First-principles data

When p-type transport in ordered Mg0.2Cd0.8Se (R3m) is calculated with r2SCAN + spin-orbit coupling, the maximum S²σ/τ at room temperature is 4.1 ×10¹⁰ W/(m K² s), the maximum S²σ/τ at 600 K is 14 ×10¹⁰ W/(m K² s) and the maximum S²σ/τ at 900 K is 29 ×10¹⁰ W/(m K² s).
We ran r2SCAN + spin-orbit coupling on free carriers (electrons) in Sr6ScAl(BO3)6 (R-3) (remark: The electrons are so heavy that they may hop rather than move in bands, which the calculation assumes) and found that its maximum S²σ/τ at room temperature is 1.8 ×10¹⁰ W/(m K² s), its maximum S²σ/τ at 600 K is 1.1 ×10¹⁰ W/(m K² s) and its maximum S²σ/τ at 900 K is 0.86 ×10¹⁰ W/(m K² s).